Calculated properties

r2SCAN meta-GGA predicts that Ba3Sn2 (space group P4_32_12) has a shortest Sn–Sn bond length of 2.97 Å, a first-neighbor distance r(Ba–Sn) of 3.54 Å and a shortest Ba–Ba bond length of 3.66 Å.
r²SCAN+rVV10 predicts that CsRb2AgS2 (space group Pnnm) has a first-neighbor distance r(Ag–S) of 2.34 Å, a first-neighbor distance r(Rb–S) of 3.18 Å and a first-neighbor distance r(Cs–S) of 3.73 Å.
r²SCAN+rVV10 predicts that RbAuCl2 (space group P6_3/mmc) has a first-neighbor distance r(Au–Cl) of 2.27 Å and a first-neighbor distance r(Rb–Cl) of 3.25 Å.
r²SCAN+rVV10 gives Sr2LaYSe4 (space group P2/m) a first-neighbor distance r(Y–Se) of 2.94 Å, a first-neighbor distance r(La–Se) of 3.02 Å and a first-neighbor distance r(Sr–Se) of 3.03 Å.
r²SCAN+U gives Rb2PuSi3O9 (space group P6_3/m) a first-neighbor distance r(Si–O) of 1.60 Å, a first-neighbor distance r(Pu–O) of 2.23 Å and a first-neighbor distance r(Rb–O) of 2.95 Å.
r2SCAN meta-GGA predicts that Fe5GeB2 (space group I4/mcm) has a shortest B–B bond length of 1.87 Å, a first-neighbor distance r(Fe–B) of 2.14 Å and a first-neighbor distance r(Fe–Ge) of 2.41 Å.
r²SCAN+rVV10 gives C6H9NO6 (space group Cc) a first-neighbor distance r(H–N) of 1.04 Å, a first-neighbor distance r(H–O) of 1.04 Å, a first-neighbor distance r(C–H) of 1.09 Å and a first-neighbor distance r(C–O) of 1.22 Å.
r2SCAN meta-GGA predicts that CaIrZn2 (space group Cmcm) has a first-neighbor distance r(Ir–Zn) of 2.55 Å and a first-neighbor distance r(Ca–Ir) of 2.91 Å.
r2SCAN meta-GGA predicts that YGeSe (space group P4/nmm) has a shortest Ge–Ge bond length of 2.73 Å and a first-neighbor distance r(Y–Se) of 2.86 Å.
r2SCAN meta-GGA gives Ta4W2Ga3C3 (space group C2/c) a first-neighbor distance r(W–C) of 2.13 Å, a first-neighbor distance r(Ta–C) of 2.16 Å and a first-neighbor distance r(W–Ga) of 2.74 Å.
r²SCAN+rVV10 gives CsInCl2 (space group C2/m) a first-neighbor distance r(In–Cl) of 2.67 Å and a first-neighbor distance r(Cs–Cl) of 3.36 Å.
r2SCAN meta-GGA gives MnPtZnGa (space group I-4m2) a first-neighbor distance r(Mn–Ga) of 2.69 Å, a first-neighbor distance r(Mn–Zn) of 2.69 Å and a first-neighbor distance r(Pt–Zn) of 2.69 Å.
r2SCAN meta-GGA predicts that KAcSnO4 (space group I4mm) has a first-neighbor distance r(Sn–O) of 2.01 Å, a first-neighbor distance r(Ac–O) of 2.41 Å and a first-neighbor distance r(K–O) of 2.57 Å.
r2SCAN meta-GGA predicts that CaAg2Au8 (space group C2/m) has a first-neighbor distance r(Ag–Au) of 2.89 Å, a shortest Au–Au bond length of 2.89 Å and a first-neighbor distance r(Ca–Au) of 2.97 Å.
r²SCAN+U gives Li4Fe2O5 (space group Cmmm) a first-neighbor distance r(Li–O) of 1.94 Å and a first-neighbor distance r(Fe–O) of 1.97 Å.
r2SCAN meta-GGA gives Y3Ni5Al19 (space group Cmcm) a first-neighbor distance r(Ni–Al) of 2.35 Å, a shortest Al–Al bond length of 2.59 Å and a first-neighbor distance r(Y–Al) of 3.04 Å.